Computed values

PbMg7S6Se2 [P3m1] | HSE06 | calculated E_gap: 2.27 eV
CH3N3O2Se [P-1] | r2SCAN | calculated lowest direct bandgap: 4.120 eV
TiSiO4 [Cmmm] | GW (G0W0 from r²SCAN) | calculated lowest direct bandgap: 3.030 eV
CuMg4O5 [Immm] | PBEsol | degree of spin polarisation around E_F: -61.80 % | maximum atom-resolved spin moment: 0.553 μ_B
Ni2Cu7Sn3 [Imm2] | PBEsol | cell volume per atom: 13.4 Å³/atom
NiPtFeMn [P4mm] | PET-OMat-S (machine-learned potential) (remark: not the ground state) | elastic modulus C11: 123.4 GPa | elastic modulus C12: 216.2 GPa | elastic modulus C13: 128.2 GPa | elastic modulus C33: 204.2 GPa | elastic modulus C44: 84.65 GPa
U3Si [I4/mmm] | PBEsol | near-Fermi-level density of states (DOS, window half-width ≈ 0.2 eV): 2.083 states/eV per atom | Hill-averaged shear modulus G_H: 104.0 GPa | VRH Young's modulus: 257.0 GPa | structural energy difference relative to the Pm-3m form: -32.26 meV/atom | polycrystalline Poisson's ratio ν (Hill average): 0.235 | longitudinal wave velocity of the polycrystalline aggregate: 4.232 km/s; vs experimental value: U3Si (I4/mcm): Young's modulus 189.27 GPa (293 K)
Fe5Ge [P4/mmm] | PBEsol (remark: doubtful: it relaxed to a cell whose proportions differ from the given one's by over 8%) | cell volume per atom: 11.1 Å³/atom
SrHfSn2O6 [F-43m] | MACE-MPA-0 (machine-learned potential) | cell volume per atom: 14.0 Å³/atom
TiCoCu4 [F-43m] | PBEsol | enthalpy of formation: 0.03 eV atom⁻¹
Ta3ZrMg5 [C2/m], C2/m order with 50% unlike pairs | r2SCAN | theoretical density: 6.786 g cm⁻³ | mean nearest-neighbour distance: 2.854 Å | lattice parameter a: 10.82 Å | b: 10.18 Å | unit cell dimension c: 7.115 Å | ∠(a, c) of the conventional cell: 109.2 deg
Cu2Sr2O5 [Pbam], +2.4% uniaxial strain along [100] | MVS | near-Fermi-level density of states (DOS, window half-width ≈ 0.4 eV): 0.615 states/eV per atom